First-principles data

| compound | space group | system | theory | remark | result |
|---|---|---|---|---|---|
| AgGdGe(10-10) surface | P-62m | terminated by half a layer of AgGdGe, with Ag beneath | r2SCAN | - | surface relaxation Δz of the outer Ge atoms (relative to the slab center, outward positive) 0.07 Å; surface relaxation Δz of the outer Gd atoms (relative to the slab center, outward positive) -0.14 Å; surface relaxation Δz of the outer Ag atoms (relative to the slab center, outward positive) -0.32 Å |
| NdTiO3 | Pnma | (010) surface, ending in half a plane of NdO over O | r2SCAN+U | - | surface relaxation Δz of the outer Nd atoms (relative to the slab center, outward positive) -0.30 Å; surface relaxation Δz of the outer O atoms (relative to the slab center, outward positive) -0.12 Å |
| PbFCl-type FNdS(100) surface | - | terminated by half a layer of FNdS, with FNdS beneath | r2SCAN | - | surface relaxation Δz of the outer F atoms (relative to the slab center, outward positive) 1.12 Å; surface relaxation Δz of the outer Nd atoms (relative to the slab center, outward positive) 0.06 Å; surface relaxation Δz of the outer S atoms (relative to the slab center, outward positive) 0.00 Å |
| RbLiBr2 | Cmcm | (100) surface, ending in RbLiBr2 over RbLiBr2 | r2SCAN+rVV10 | - | surface relaxation Δz of the outer Br atoms (relative to the slab center, outward positive) 0.07 Å; surface relaxation Δz of the outer Li atoms (relative to the slab center, outward positive) -0.59 Å; surface relaxation Δz of the outer Rb atoms (relative to the slab center, outward positive) -0.05 Å |
| hexagonal dipotassium hexafluoromanganate(10-10) surface | - | terminated by half a layer of K, with F beneath | r2SCAN+U | - | surface relaxation Δz of the outer K atoms (relative to the slab center, outward positive) -0.33 Å |
| AlCY(021) surface | Cmcm | Y-terminated, with AlC beneath | r2SCAN+rVV10 | - | surface relaxation Δz of the outer Y atoms (relative to the slab center, outward positive) -0.07 Å |
| Fe2TiO5 | Cmcm | (001) surface, ending in Fe over O | r2SCAN+U | - | surface relaxation Δz of the outer Fe atoms (relative to the slab center, outward positive) -0.32 Å |
| NiPd3Si4(100) surface | P2_1/m | terminated by half a layer of Pd, with Si beneath | r2SCAN | - | surface relaxation Δz of the outer Pd atoms (relative to the slab center, outward positive) -0.14 Å |
| As2SSc3(10-12) surface | P-3m1 | As2SSc3-terminated, with As2SSc3 beneath | r2SCAN | - | surface relaxation Δz of the outer As atoms (relative to the slab center, outward positive) 0.15 Å; surface relaxation Δz of the outer S atoms (relative to the slab center, outward positive) -0.01 Å |
| BaMn2P2(001) surface | I4/mmm | terminated by half a layer of Ba, with P beneath | r2SCAN | The ionisation energy lies outside the usual range, so it may be wrong | surface relaxation Δz of the outer Ba atoms (relative to the slab center, outward positive) -0.47 Å |
| Eu3NbO6(010) surface | P2_1/c | O-terminated, with O and EuO beneath | r2SCAN | - | surface relaxation Δz of the outer O atoms (relative to the slab center, outward positive) -0.45 Å |
| Cu2LuSi2(101) surface | I4/mmm | terminated by half a layer of Lu, with Cu beneath | r2SCAN | - | surface relaxation Δz of the outer Lu atoms (relative to the slab center, outward positive) -0.34 Å |